Calculated properties

Crystal & Symmetry & Method & Volume per atom [A^3/atom] \\
\hline
Pb$_{2}$HgS$_{3}$ & Immm & r²SCAN & 24.8 \\